Computed values

Cl on O's site in amorphous InGaZnO4 (cooled at 270 K/ps), mean over sites
functional: DD-PBE0
remark: a learned potential made the glass; not checked against measurements; some of its traps are shallow in r2SCAN, and may ionise in a larger cell
transition level below conduction band (+1/-1): -0.12 eV

O at an interstitial site in amorphous Ga-Zn oxide (Ga:Zn = 5:1 at. ratio), mean of the values at the individual sites
functional: DD-PBE0
remark: a learned potential made the glass; not checked against measurements, and a related check on crystals missed
transition level below conduction band (0/-2): 2.24 eV
transition level above valence band (0/-2): 2.48 eV